Computed values

1. α-quartz germanium(IV) oxide in P3121, trigonal, Rh_{Ge} center: r²SCAN with HSE06 band edges (remark: a charge may not be stable; the carriers may be the host's own; a further charge may be stable) highest stable charge 3 e
2. α-Al2O3 in R-3c, Ge on Al's site next to a vacancy of O, net spin 0 μB at charge +1 and 1 μB at charge 0: HSE06 (remark: such barriers missed their lab check, and real ones can be far lower) classical capture barrier from the configuration-coordinate curves (electron capture at charge +1) 0.20 eV, Marcus capture barrier (electron capture at charge +1) 0.21 eV
3. c-boron nitride, Mn_{B} center, charge 0, spin 2, about D2d symmetry, nucleus: N with 4 B at 1.56 to 1.58 Å, 3.01 Å from the atom with the most spin, mean of 12 alike: HSE06 (remark: the ground state is unsure) principal ¹⁴N hyperfine value (smallest in size) -0.01 MHz, principal ¹⁴N hyperfine value (middle in size) -0.08 MHz, principal ¹⁴N hyperfine value (largest in size) 0.60 MHz, core-polarization part of the isotropic ¹⁴N hyperfine coupling -0.03 MHz
4. product complex of the gas-phase protolysis Ti(N(CH3)2)2Cl2 + HI → Ti(N(CH3)2)Cl2I + HN(CH3)2, singlet state: r²SCAN-D4//ωB97X-D3(BJ) (remark: not checked against measurements) enthalpy at 298 K relative to the separated reactants -107.2 kJ/mol
5. SiO2 in a low-density amorphous state, reaction Si-O + NH3 → Si-NH2 + H-O of one molecule with one Si-O bond, mean value for 3 representative bonds: r²SCAN on r²SCAN+rVV10 geometries (remark: barely checked against measurements; the glass is a bond-switching model; probably about 0.2 eV too low, to judge by coupled cluster on molecules; at some sites the starting state may be no true minimum; at some sites it includes the molecule's move from another atom, where it may react more easily) activation barrier (from the molecule's lowest state beside the bond) 2.09 eV
6. clean GaP(110) surface, etch step (*Cl)2(*PH)GaCl → the surface without it + GaCl3(g) (GaCl3 leaving; once the site has reacted with 3 HCl), 1.25 nm^2 surface supercell: r²SCAN+rVV10 zero-point correction to the reaction energy (to the separated products) -0.05 eV
7. monoclinic InGaZnO4 (indium gallium zinc oxide) in P2/m, monoclinic, W_{In}–Li_{Zn} pair, Ga and Zn ordered in rows, charge 0, spin 1, on the In site with 6 O at a mean 2.19 Å, about C1 symmetry, nucleus: O with 1 W at 1.98 Å, 1 Li at 2.05 Å and 2 In at 2.17 to 2.21 Å, 1.98 Å from the atom with the most spin: r²SCAN on HSE06 geometries (remark: sensitive to the k-mesh) quadrupole coupling eQVzz/h of ¹⁷O 2.40 MHz, net spin on the atom (in its Voronoi cell) 0.053 electrons
8. In2O3 in the amorphous state, O atom (bonded to 3 In; 3.83 Å from the defect) at an O vacancy with one H 2.1 Å away (charge -1; as H on metal; the missing O was bonded to 3 In; the metals nearest to the vacant site are In at 1.6 Å, In at 1.8 Å, In at 2.1 Å, In at 3.6 Å and In at 3.8 Å): r2SCAN (remark: such values missed their lab check; a learned potential made the glass; it may ionize in a larger cell; metals trap two of the electrons, and in HSE06 such forms are almost never as stable as charge +1) quadrupole coupling C_Q of ¹⁷O 4.81 MHz, field-gradient asymmetry η 0.45
9. cubic Al8SbAs7 in F-43m, cubic, Ru_{i} center, alloy with ordered site occupancies: r2SCAN distance from the Ru atom to its nearest neighbour, Al (charge +2) 2.58 Å, distance from the Ru atom to its nearest neighbour, Al (charge +1) 2.56 Å, distance from the Ru atom to its nearest neighbour, Al (charge 0) 2.53 Å
10. aqueous conversion of [Bi(C2O4)(OH)(H2O)3] (pentagonal pyramidal, singlet, ligand bound by 2 carboxyl O) to [Bi(C2O4)(OH)(H2O)] (seesaw, singlet, ligand bound by 2 carboxyl O), balanced by liquid water; ligand, in any protonation state: oxalate: r²SCAN-D4/SMD//B3LYP-D4 with no outer waters (remark: not checked against measurements) standard Gibbs energy change at 25 °C 0.1 kJ/mol
11. a-Ga-Zn-O (cation ratio Ga:Zn = 1:2), O atom (bonded to 1 Ga and 2 Zn; 3.16 Å from the defect) at an O vacancy (charge 0; the missing O was bonded to 1 Ga and 2 Zn; nearest metals Ga at 1.5 Å, Zn at 1.5 Å, Zn at 1.9 Å, Ga at 3.0 Å and Zn at 3.3 Å): r2SCAN (remark: such values missed their lab check; a learned potential made the glass; the sign means little, as η is near 1) quadrupole coupling C_Q of ¹⁷O 3.17 MHz, field-gradient asymmetry η 0.92
12. β-Si3N4 in P63/m, C on Si's site next to a vacancy of N, on the N site with 3 Si neighbours at a mean 1.74 Å, net spin 0 μB at charge -1 and 1 μB at charge -2, in a metastable form at charge -2: r2SCAN (remark: such energies were too low in their lab check) vertical photoionization energy (electron release from charge -2) 1.21 eV, vertical emission energy if radiative (hole capture at charge -2) 3.78 eV